Q: What does HSE06 give for the vacancy-zinc pair (V_{In}–Zn_{In}) in bixbyite indium oxide (remark: the host may rearrange around Zn_In–v_In(0))?
A: The transition level above valence band (0/-1) is 1.68 eV and the transition level below conduction band (0/-1) is 0.93 eV.

Task: estimate the HSE06 result for C on N's site in Sr2VN3 (C2/c) (site 4e at 0 0.55 0.25).
Answer: transition level above valence band (+1/0) 0.46 eV, transition level below conduction band (+1/0) 2.08 eV, transition level above valence band (0/-1) 0.86 eV and transition level below conduction band (0/-1) 1.67 eV

Task: estimate the r²SCAN+rVV10 with HSE06 band edges result for Fe on Zn's site in Zn2TeSe (R3m) (site 3a at 0 0 0).
Answer: transition level above valence band (+1/0) 0.35 eV and transition level below conduction band (+1/0) 1.20 eV

Task: estimate the HSE06 result for silicon-site antimony in C40 tungsten disilicide.
Answer: transition level above valence band (+1/0) 0.44 eV and transition level below conduction band (+1/0) 0.00 eV

Task: estimate the DD-RSH-CAM result for strontium-site lithium in SrSi7P10 (P1, No. 1).
Answer: transition level above valence band (+1/0) 0.29 eV, transition level below conduction band (+1/0) 1.07 eV, transition level above valence band (0/-1) 0.49 eV and transition level below conduction band (0/-1) 0.87 eV

Task: estimate the r²SCAN with HSE06 band edges result for antisite lutetium on the vanadium sublattice in scheelite lutetium orthovanadate.
Answer: transition level above valence band (-1/-2) 1.64 eV and transition level below conduction band (-1/-2) 2.54 eV

Q: What does HSE06 give for zinc-site lithium in ordered Cd0.5Zn0.5Se (Pmn2_1, No. 31)?
A: The transition level above valence band (0/-1) is 0.07 eV and the transition level below conduction band (0/-1) is 1.78 eV.

Q: What does DD-RSH-CAM give for the hydrogen interstitial in ordered W0.5Mo0.5S2 (Cmm2, No. 35)?
A: The transition level above valence band (+1/0) is 1.01 eV, the transition level below conduction band (+1/0) is 0.56 eV, the transition level above valence band (0/-1) is 1.26 eV and the transition level below conduction band (0/-1) is 0.31 eV.